Simulation summary

| Compound | Space group | Method | Result | experimental value |
|---|---|---|---|---|
| CaTeF6 | P1 | r²SCAN+rVV10 | volume 14.2 Å³ per atom | - |
| orthorhombic Ca3PbN | Pnma, No. 62 | r²SCAN+rVV10 | ratio of the highest to the middle plasma frequency 13.1 | - |
| cubic YNi4In | F-43m, No. 216 | r2SCAN | net moment 0.00 μB per atom | - |
| orthorhombic zinc selenite | Pnma, No. 62 | r²SCAN+rVV10 | density 5.67 g/cm³; energy above competing phases 23 meV/atom; cohesive energy 3.80 eV/atom | ZnSeO3 (α): density 3.94 g/cm³ |